Crystal & Space group & Method & Result & observed \\
\hline
rhombohedral BiSn$_{6}$As$_{3}$ & R$\bar{3}$m, no. 166 & PET-OMat-S (machine-learned potential) & elastic constant C44 4.49 GPa & - \\
rhombohedral GaInSb$_{2}$ & R$\bar{3}$m, no. 166 & PET-OMAD-S (machine-learned potential) & elastic constant C44 32.75 GPa; Poisson's ratio (Hill average) 0.364; longitudinal speed of sound in a polycrystal 3.294 km/s; transverse speed of sound in a polycrystal 1.523 km/s; elastic Debye temperature 174.2 K & - \\
Zr5SiN8 & I-4 & PET-OMat-S (machine-learned potential) & elastic constant C44 56.93 GPa; Poisson's ratio (Hill average) 0.371 & - \\
tetragonal In & I4/mmm, no. 139 & PBE+D3(BJ) & elastic constant C44 7.99 GPa & C44 6.55 GPa (single crystal, 293 K) \\
rhombohedral ScLi$_{6}$Pb & R$\bar{3}$m, no. 166 & PET-OMat-S (machine-learned potential) & elastic constant C44 4.97 GPa; Poisson's ratio (Hill average) 0.338; longitudinal speed of sound in a polycrystal 3.325 km/s; transverse speed of sound in a polycrystal 1.643 km/s; elastic Debye temperature 203.2 K & - \\
Cd2STe & P3m1 & PBE+D3 & elastic constant C44 8.04 GPa; Poisson's ratio (Hill average) 0.390; longitudinal speed of sound in a polycrystal 3.371 km/s; transverse speed of sound in a polycrystal 1.432 km/s; elastic Debye temperature 154.7 K & - \\
tetragonal Nb$_{2}$S$_{5}$ & I4/mmm, no. 139 & PET-OMAD-S (machine-learned potential) & elastic constant C44 7.48 GPa & - \\
trigonal Lu$_{2}$MgC$_{2}$ & P$\bar{3}$m1, no. 164 & PET-OMAD-S (machine-learned potential) & elastic constant C44 98.34 GPa; Poisson's ratio (Hill average) 0.377; longitudinal speed of sound in a polycrystal 4.224 km/s; transverse speed of sound in a polycrystal 1.880 km/s; elastic Debye temperature 257.8 K & - \\
trigonal Zn$_{6}$S$_{2}$Se$_{3}$Te & P3m1, no. 156 & MACE-MPA-0 (machine-learned potential) & elastic constant C44 20.40 GPa; Poisson's ratio (Hill average) 0.311; longitudinal speed of sound in a polycrystal 4.268 km/s; transverse speed of sound in a polycrystal 2.237 km/s; elastic Debye temperature 260.2 K & - \\
tetragonal Ni$_{2}$Ir$_{3}$Si$_{10}$ & I4/mmm, no. 139 & PET-OMat-S (machine-learned potential) & elastic constant C44 46.81 GPa; Poisson's ratio (Hill average) 0.393; longitudinal speed of sound in a polycrystal 5.408 km/s; transverse speed of sound in a polycrystal 2.271 km/s; elastic Debye temperature 312.2 K & - \\
Na2TaNbO6 & R3 & MACE-MPA-0 (machine-learned potential) & elastic constant C44 26.38 GPa; Poisson's ratio (Hill average) 0.275; longitudinal speed of sound in a polycrystal 4.998 km/s; transverse speed of sound in a polycrystal 2.786 km/s; elastic Debye temperature 388.4 K & - \\
tetragonal HgCdS$_{2}$ & P$\bar{4}$m2, no. 115 & PBEsol & elastic constant C44 24.75 GPa; Poisson's ratio (Hill average) 0.376; longitudinal speed of sound in a polycrystal 3.646 km/s; transverse speed of sound in a polycrystal 1.627 km/s; elastic Debye temperature 186.6 K & - \\
tetragonal Co$_{8}$Nb$_{3}$Ti & P$\bar{4}$m2, no. 115 & MACE-MPA-0 (machine-learned potential) & elastic constant C44 74.67 GPa; Poisson's ratio (Hill average) 0.358; longitudinal speed of sound in a polycrystal 5.952 km/s; transverse speed of sound in a polycrystal 2.796 km/s; elastic Debye temperature 401.5 K & - \\
Ti3C2Cr & P63/mmc & PET-OMat-S (machine-learned potential) & elastic constant C44 76.22 GPa; Poisson's ratio (Hill average) 0.306; longitudinal speed of sound in a polycrystal 8.248 km/s; transverse speed of sound in a polycrystal 4.364 km/s; elastic Debye temperature 632.7 K & - \\
rhombohedral W$_{3}$Ta$_{4}$ZrC$_{8}$ & R3m, no. 160 & PET-MAD-S 1.6 (machine-learned potential) & elastic constant C44 192.2 GPa; Poisson's ratio (Hill average) 0.276; longitudinal speed of sound in a polycrystal 5.848 km/s; transverse speed of sound in a polycrystal 3.255 km/s; elastic Debye temperature 484.5 K & - \\
rhombohedral Ga$_{7}$N$_{6}$As & R3m, no. 160 & GFN1-xTB (tight binding) & elastic constant C44 31.44 GPa; Poisson's ratio (Hill average) 0.297; longitudinal speed of sound in a polycrystal 5.112 km/s; transverse speed of sound in a polycrystal 2.747 km/s; elastic Debye temperature 375.6 K & - \\